First-principles data

crystal	symmetry	case	theory	result
vacancy-ordered double perovskite Cs2PdI6	-	uniaxial strain ε = -2% along [110]	MACE-MPA-0 (machine-learned potential)	energy relative to the unstrained structure 0.405 meV/atom; uniaxial stress (tension positive) -0.152 GPa
In2 P1 Sb1	P3m1	(11-20) biaxial strain, ε = +0.5%	DFT-PBEsol	energy relative to the unstrained structure 0.424 meV/atom; average of the two in-plane principal stresses (tension taken as positive) 0.468 GPa
Cl1 Cu1 Te2	-	two-dimensional (2D) nanosheet, biaxial strain ε∥ = +2.4%	DFT-PBEsol	energy relative to the unstrained structure 3.762 meV/atom; mean normal membrane stress (tension positive) 0.548 N/m
Nb2C	Pnma	-0.8% uniaxial strain along [010]	MACE-MPA-0 (machine-learned potential)	energy relative to the unstrained structure 0.645 meV/atom; uniaxial stress (tension positive) -1.876 GPa
4H-GeC	-	+2% biaxial (0001) strain at constant perpendicular cell length	DFT (LDA)	energy relative to the unstrained structure 14.66 meV/atom; average of the two in-plane principal stresses (tension taken as positive) 9.827 GPa
C7 Ge1 Si6	I-4m2	(100) biaxial strain, ε = -3%	DFT-PBE	energy relative to the unstrained structure 33.86 meV/atom; average of the two in-plane principal stresses (tension taken as positive) -17.32 GPa
cubic Laves phase ZrV2	-	(110) biaxial strain, ε = +0.5%	SevenNet-l3i5 (machine-learned potential)	energy relative to the unstrained structure 0.025 meV/atom; average of the two in-plane principal stresses (tension taken as positive) 0.030 GPa
In1 S1	Pnnm	sheared by +1.5% between the [100] and [001] axes	DFT-r2SCAN	energy relative to the unstrained structure 0.349 meV/atom; shear stress τ 0.296 GPa
Bi4SeTe5	-	sheet, -1% uniaxial strain along a shortest lattice vector	DFT-PBE	energy relative to the unstrained structure 0.639 meV/atom; uniaxial membrane stress (negative in compression) -0.526 N/m
Co1 Cu1 O8 Rh4	F-43m	uniaxial strain ε = -2.25% along [001]	PET-OMat-S (machine-learned potential)	energy relative to the unstrained structure 2.006 meV/atom; uniaxial stress (tension positive) -2.501 GPa
Cu3 Ni2	C2/m	(001) biaxial strain, ε = +1%	MACE-MPA-0 (machine-learned potential)	energy relative to the unstrained structure 1.424 meV/atom; average of the two in-plane principal stresses (tension taken as positive) 1.945 GPa
Nb1 Pd1 S6 Ta1	-	two-dimensional (2D) nanosheet, +3% uniaxial strain along the shortest lattice vector	PET-MAD-S 1.6 (machine-learned potential)	energy relative to the unstrained structure 8.542 meV/atom; uniaxial membrane stress (negative in compression) 2.725 N/m